Computed values

With rev-vdW-DF2, we obtain for Ge2InSbTe5 in P3m1 (+1% uniaxial strain along [11-20], other dimensions held) a mean distance to the closest neighbouring atom of 2.933 Å, a shortest In nearest-neighbour distance of 2.932 Å and a distance from indium to the furthest atom in its first coordination sphere of 3.152 Å.

Calculations on PbTiO3 in Pm-3m (on the lattice of PbHfO3) with DFT-PBEsol yield a mean distance to the closest neighbouring atom of 2.233 Å and an average of the 6 shortest interatomic distances from the Ti site of 2.062 Å.

Calculations on Hg3S2Se in P3m1 (on the lattice of Cd3S2Se) with DFT-PBE yield a mean distance to the closest neighbouring atom of 2.585 Å and an average of the 4 shortest interatomic distances from the Hg site of 2.608 Å.

With DFT (r2SCAN), we obtain for Ti2YKO6 in Amm2 (on the lattice of KYHf2O6) a mean distance to the closest neighbouring atom of 2.021 Å and an average of the 6 shortest interatomic distances from the Ti site of 2.070 Å.

With PBE+D3(BJ), we obtain for ReVSe4 in P-6m2 (on the lattice of WReSe4) a mean distance to the closest neighbouring atom of 2.500 Å and an average of the 6 shortest interatomic distances from the V site of 2.476 Å.

Calculations on Mn3GaN in P4/mmm (+3% biaxial strain in the (001) plane, other dimensions held) with DFT-PBEsol (remark: not the ground state; doubtful: the cells may be in different spin or electronic states, so their differences needn't come from the stated change) yield a mean distance to the closest neighbouring atom of 2.053 Å and a shortest Ga nearest-neighbour distance of 2.674 Å.

Calculations on Ba3Mo2O7 in I4/mmm (-3% biaxial strain in the (110) plane, other dimensions held) with DFT-PBEsol yield a mean distance to the closest neighbouring atom of 2.132 Å, a shortest Mo nearest-neighbour distance of 1.949 Å and a distance from molybdenum to the furthest atom in its first coordination sphere of 2.002 Å.

With DFT-PBEsol, we obtain for SnGe7Si4 in P3m1 (+3% biaxial strain in the (0001) plane, other dimensions held) a mean distance to the closest neighbouring atom of 2.474 Å, a shortest Ge nearest-neighbour distance of 2.429 Å and a distance from germanium to the furthest atom in its first coordination sphere of 2.512 Å.

Calculations on a free-standing 2D crystal of V2O5 (+0.75% biaxial strain in its plane) with DFT-PBE yield a mean distance to the closest neighbouring atom of 1.706 Å, a z_max − z_min of the atomic positions of 7.043 Å and a shortest V nearest-neighbour distance of 1.575 Å.

Calculations on L12-ordered PtFe3 (+2% biaxial strain in the (001) plane, other dimensions held) with DFT-PBE yield a mean distance to the closest neighbouring atom of 2.666 Å, a shortest Pt nearest-neighbour distance of 2.666 Å and a distance from platinum to the furthest atom in its first coordination sphere of 2.692 Å.

Calculations on Ba2Cu3O4Cl2 in I4/mmm (+1.5% shear strain between [001] and [100]) with DFT (LDA) yield a mean distance to the closest neighbouring atom of 2.254 Å, a shortest O nearest-neighbour distance of 1.868 Å and a distance from oxygen to the furthest atom in its first coordination sphere of 1.913 Å.

With DFT-PBEsol, we obtain for ordered Ga0.5In0.5P0.5Sb0.5 in R3m (+1.6% uniaxial strain along [0001], other dimensions held) a mean distance to the closest neighbouring atom of 2.491 Å, a shortest Sb nearest-neighbour distance of 2.627 Å and a distance from antimony to the furthest atom in its first coordination sphere of 2.851 Å.

Calculations on GeSi2N4 in P21/m (+1.6% biaxial strain in the (001) plane, other dimensions held) with DFT-PBE yield a mean distance to the closest neighbouring atom of 1.777 Å, a shortest Ge nearest-neighbour distance of 1.856 Å and a distance from germanium to the furthest atom in its first coordination sphere of 1.892 Å.

Calculations on double perovskite WMgSr2O6 in I4/m (-3.6% biaxial strain in the (001) plane, other dimensions held) with DFT-PBE yield a mean distance to the closest neighbouring atom of 2.052 Å, a shortest W nearest-neighbour distance of 1.908 Å and a distance from tungsten to the furthest atom in its first coordination sphere of 1.942 Å.

Calculations on In8CuAg3 in C222 (-2.4% uniaxial strain along [100], other dimensions held) with DFT (r2SCAN) yield a mean distance to the closest neighbouring atom of 2.831 Å, a shortest Cu nearest-neighbour distance of 2.725 Å and a distance from copper to the furthest atom in its first coordination sphere of 2.885 Å.

With DFT-PBEsol, we obtain for perovskite-type Rh3GdB (+1.5% shear strain between [110] and [001]) a mean distance to the closest neighbouring atom of 2.251 Å, a shortest Rh nearest-neighbour distance of 2.082 Å and a distance from rhodium to the furthest atom in its first coordination sphere of 2.082 Å.

Calculations on Co7Pt2Fe2Mn in Pmm2 (+1.5% shear strain between [100] and [010]) with DFT-PBE yield a mean distance to the closest neighbouring atom of 2.509 Å, a shortest Pt nearest-neighbour distance of 2.586 Å and a distance from platinum to the furthest atom in its first coordination sphere of 2.773 Å.

Calculations on 4H-SiC (-1.5% biaxial strain in the (10-10) plane, other dimensions held) with DFT-PBEsol yield a mean distance to the closest neighbouring atom of 1.868 Å, a shortest Si nearest-neighbour distance of 1.867 Å and a distance from silicon to the furthest atom in its first coordination sphere of 1.877 Å.

Calculations on ordered W0.25Mo0.75Te2 in Pmm2 (+1.6% biaxial strain in the (010) plane, other dimensions held) with rev-vdW-DF2 yield a mean distance to the closest neighbouring atom of 2.744 Å, a shortest Te nearest-neighbour distance of 2.743 Å and a distance from tellurium to the furthest atom in its first coordination sphere of 2.747 Å.

Calculations on Ge2Si in P3m1 (+4.5% biaxial strain in the (0001) plane, other dimensions held) with DFT-PBEsol yield a mean distance to the closest neighbouring atom of 2.458 Å, a shortest Si nearest-neighbour distance of 2.436 Å and a distance from silicon to the furthest atom in its first coordination sphere of 2.506 Å.

With DFT-PBE, we obtain for V2NiS4 in C2/m (+2.25% shear strain between [100] and [010]) a mean distance to the closest neighbouring atom of 2.320 Å, a shortest V nearest-neighbour distance of 2.300 Å and a distance from vanadium to the furthest atom in its first coordination sphere of 2.861 Å.

With DFT (r2SCAN), we obtain for CdZn3Se2Te2 in Pm (+2.4% biaxial strain in the (001) plane, other dimensions held) a mean distance to the closest neighbouring atom of 2.564 Å, a shortest Te nearest-neighbour distance of 2.662 Å and a distance from tellurium to the furthest atom in its first coordination sphere of 2.836 Å.

Calculations on ordered In0.2Ga0.8As0.4Sb0.6 in R3m (on the lattice of InGa4P2Sb3) with DFT-PBEsol yield a mean distance to the closest neighbouring atom of 2.514 Å and an average of the 4 shortest interatomic distances from the As site of 2.521 Å.

Calculations on Na6CS in P-6m2 (on the lattice of Na6CSe) with DFT-PBEsol yield a mean distance to the closest neighbouring atom of 2.687 Å and an average of the 11 shortest interatomic distances from the S site of 3.141 Å.